[r²SCAN] polar orthorhombic (Pca21) ZrO2 with Sr on 3.12% of the cation sites and compensating vacancies on 1.56% of the O sites, (111) film at +3% biaxial strain, one quasi-random Zr31SrO63 cell, single domain, axis 1 the long one and 3 along the polarization as counted from fluorite (remark: not checked against measurements; the polar phase is strongly distorted): e33 = -1.68 C m⁻², e31 = -3.18 C m⁻², e32 = -3.14 C m⁻², e15 = -0.32 C m⁻², e24 = 0.92 C m⁻²
[r2SCAN+rVV10] orthorhombic Pca2_1 ZrO2 with La and Ti on 6.25% and 3.12% of the cation sites and compensating V_O on 1.56% of the O sites, stress-free, one quasi-random Zr29La2TiO63 cell, single domain, axis 1 the long one and 3 along the polarization as counted from fluorite (remark: not checked against measurements): e33 = -1.86 C m⁻², e31 = -1.91 C m⁻², e32 = -2.09 C m⁻², e15 = -0.33 C m⁻², e24 = 0.70 C m⁻²
[GGA-PBEsol] La-substituted polar orthorhombic ZrO2 with La on 6.25% of cation sites and 1.56% of the O sites vacant to compensate it, stress-free, one quasi-random Zr30La2O63 cell, single domain, axis 1 the long one and 3 along the polarization as counted from fluorite (remark: not checked against measurements): e33 = -1.58 C m⁻², e31 = -1.49 C m⁻², e32 = -1.79 C m⁻², e15 = -0.28 C m⁻², e24 = 0.72 C m⁻²
[HSE] wurtzite AlN with Zn on 25% of the cation sites and Hf on 25% of the cation sites, stress-free, one quasi-random Al24Zn12Hf12N48 cell, single domain (remark: not checked against measurements): e33 = 2.81 C m⁻², e31 = -0.56 C m⁻², e15 = -0.26 C m⁻², clamped-film piezoelectric coefficient e31,f = -2.36 C m⁻²
[r²SCAN] Y-substituted polar orthorhombic HfO2 with Y on 6.25% of cation sites and 1.56% of the O sites vacant to compensate it, (111) film at +2% biaxial strain, one quasi-random Hf30Y2O63 cell, single domain, axis 1 the long one and 3 along the polarization as counted from fluorite (remark: not checked against measurements): e33 = -1.51 C m⁻², e31 = -3.09 C m⁻², e32 = -1.91 C m⁻², e15 = -0.53 C m⁻², e24 = 0.58 C m⁻²
[r²SCAN] Sc-substituted polar orthorhombic ZrO2 with Sc on 6.25% of cation sites and 1.56% of the O sites vacant to compensate it, (001) film at +3% biaxial strain, one quasi-random Zr30Sc2O63 cell, single domain, axis 1 the long one and 3 along the polarization as counted from fluorite (remark: not checked against measurements): e33 = -2.39 C m⁻², e31 = -4.20 C m⁻², e32 = -2.48 C m⁻², e15 = -0.77 C m⁻², e24 = 0.31 C m⁻²
[HSE] wurtzite ZnO with Se on 4.17% of the anion sites, stress-free, Zn48O46Se2 cell, single domain (remark: not checked against measurements): e33 = 1.13 C m⁻², e31 = -0.52 C m⁻², e15 = -0.42 C m⁻², clamped-film piezoelectric coefficient e31,f = -1.04 C m⁻²
[DFT-LDA] Gd-substituted polar orthorhombic HfO2 with Gd on 6.25% of cation sites and 1.56% of the O sites vacant to compensate it, (111) film at 0% biaxial strain, one quasi-random Hf30Gd2O63 cell, single domain, axis 1 the long one and 3 along the polarization as counted from fluorite (remark: not checked against measurements): e33 = -1.41 C m⁻², e31 = -1.06 C m⁻², e32 = -1.33 C m⁻², e15 = -0.11 C m⁻², e24 = 0.69 C m⁻²
[GGA-PBEsol] Zn-substituted polar orthorhombic Hf0.5Zr0.5O2 with Zn on 3.12% of cation sites and 1.56% of the O sites vacant to compensate it, (111) film at 0% biaxial strain, one quasi-random Zr16Hf15ZnO63 cell, single domain, axis 1 the long one and 3 along the polarization as counted from fluorite (remark: not checked against measurements): e33 = -1.34 C m⁻², e31 = -1.52 C m⁻², e32 = -1.60 C m⁻², e15 = -0.22 C m⁻², e24 = 0.68 C m⁻²
[DFT-LDA] wurtzite GaN with 25% Sc on the cation sublattice, (0001) film at 0% biaxial strain, one quasi-random Ga36Sc12N48 cell, single domain (remark: not checked against measurements): e33 = 1.58 C m⁻², e31 = -0.56 C m⁻², e15 = -0.29 C m⁻², clamped-film piezoelectric coefficient e31,f = -1.29 C m⁻²
[GGA-PBEsol] wurtzite GaN with In on 33.3% of the cation sites, (0001) film at +3% biaxial strain, one quasi-random Ga32In16N48 cell, single domain (remark: not checked against measurements): e33 = 1.35 C m⁻², e31 = -0.22 C m⁻², e15 = -0.19 C m⁻², clamped-film piezoelectric coefficient e31,f = -0.65 C m⁻²
[GGA-PBEsol] polar Pca2₁ phase of ZrO2 with 6.25 cat.% Ti, (001) film at +3% biaxial strain, one quasi-random Zr30Ti2O64 cell, single domain, axis 1 the long one and 3 along the polarization as counted from fluorite (remark: not checked against measurements): e33 = -2.59 C m⁻², e31 = -4.26 C m⁻², e32 = -2.80 C m⁻², e15 = -0.83 C m⁻², e24 = 0.55 C m⁻²
[GGA-PBEsol] wurtzite GaN with Mg on 6.25% of the cation sites and compensating vacancies on 2.08% of the N sites, stress-free, one quasi-random Ga45Mg3N47 cell, single domain (remark: not checked against measurements): e33 = 0.82 C m⁻², e31 = -0.47 C m⁻², e15 = -0.31 C m⁻², clamped-film piezoelectric coefficient e31,f = -0.68 C m⁻²
[GGA-PBEsol] Mg-substituted polar orthorhombic Hf0.5Zr0.5O2 with Mg on 3.12% of cation sites and 1.56% of the O sites vacant to compensate it, (001) film at 0% biaxial strain, one quasi-random Zr16Hf15MgO63 cell, single domain, axis 1 the long one and 3 along the polarization as counted from fluorite (remark: not checked against measurements): e33 = -1.27 C m⁻², e31 = -1.35 C m⁻², e32 = -1.51 C m⁻², e15 = -0.22 C m⁻², e24 = 0.71 C m⁻²
[GGA-PBEsol] wurtzite AlN with Si on 8.33% of the cation sites and C on 8.33% of the anion sites, stress-free, one quasi-random Al44Si4C4N44 cell, single domain (remark: not checked against measurements): e33 = 1.62 C m⁻², e31 = -0.63 C m⁻², e15 = -0.32 C m⁻², clamped-film piezoelectric coefficient e31,f = -1.12 C m⁻²
[r²SCAN] Ti-doped wurtzite Zn0.67Mg0.33O with Ti on 2.08% of cation sites and charge-compensating vacancies on 2.08% of cation sites, stress-free, one quasi-random Zn30Mg16TiO48 cell, single domain (remark: not checked against measurements): e33 = 1.40 C m⁻², e31 = -0.57 C m⁻², e15 = -0.42 C m⁻², clamped-film piezoelectric coefficient e31,f = -1.37 C m⁻²
[r²SCAN] wurtzite AlN with 16.7% Nd on the cation sublattice, stress-free, one quasi-random Al40Nd8N48 cell, single domain (remark: not checked against measurements): e33 = 1.27 C m⁻², e31 = -0.60 C m⁻², e15 = -0.46 C m⁻², clamped-film piezoelectric coefficient e31,f = -1.03 C m⁻²
[DFT-LDA] wurtzite AlN with Gd on 33.3% of the cation sites, (0001) film at 0% biaxial strain, one quasi-random Al32Gd16N48 cell, single domain (remark: not checked against measurements): e33 = 2.01 C m⁻², e31 = -0.81 C m⁻², e15 = -0.47 C m⁻², clamped-film piezoelectric coefficient e31,f = -1.89 C m⁻²
[GGA-PBEsol] wurtzite ZnO with 16.7% Mg on the cation sublattice, stress-free, one quasi-random Zn40Mg8O48 cell, single domain (remark: not checked against measurements): e33 = 1.30 C m⁻², e31 = -0.64 C m⁻², e15 = -0.48 C m⁻², clamped-film piezoelectric coefficient e31,f = -1.31 C m⁻²
[DFT-LDA] HfO2, polar orthorhombic phase (Pca21), (011) film at 0% biaxial strain, single domain, axis 1 the long one and 3 along the polarization as counted from fluorite (remark: not checked against measurements): e33 = -1.47 C m⁻², e31 = -1.26 C m⁻², e32 = -1.36 C m⁻², e15 = -0.16 C m⁻², e24 = 0.71 C m⁻²
[HSE] polar orthorhombic (Pca21) ZrO2 with Yb on 6.25% of the cation sites and compensating vacancies on 1.56% of the O sites, stress-free, one quasi-random Zr30Yb2O63 cell, single domain, axis 1 the long one and 3 along the polarization as counted from fluorite (remark: not checked against measurements): e33 = -1.16 C m⁻², e31 = -1.56 C m⁻², e32 = -1.61 C m⁻², e15 = -0.24 C m⁻², e24 = 0.63 C m⁻²
[DFT-LDA] Ba-substituted polar orthorhombic HfO2 with Ba on 3.12% of cation sites and 1.56% of the O sites vacant to compensate it, (001) film at +3% biaxial strain, one quasi-random Hf31BaO63 cell, single domain, axis 1 the long one and 3 along the polarization as counted from fluorite (remark: not checked against measurements): e33 = -2.44 C m⁻², e31 = -3.45 C m⁻², e32 = -2.26 C m⁻², e15 = -0.72 C m⁻², e24 = 0.30 C m⁻²
[DFT-LDA] wurtzite Al0.75Sc0.25N with 16.7% Ga on the cation sublattice, (0001) film at +2% biaxial strain, one quasi-random Al28Sc12Ga8N48 cell, single domain (remark: not checked against measurements): e33 = 2.88 C m⁻², e31 = -0.67 C m⁻², e15 = -0.19 C m⁻², clamped-film piezoelectric coefficient e31,f = -2.53 C m⁻²
[r²SCAN] wurtzite GaN with 16.7% In on the cation sublattice, (0001) film at -3% biaxial strain, one quasi-random Ga40In8N48 cell, single domain (remark: not checked against measurements): e33 = 0.49 C m⁻², e31 = -0.74 C m⁻², e15 = -0.48 C m⁻², clamped-film piezoelectric coefficient e31,f = -0.87 C m⁻²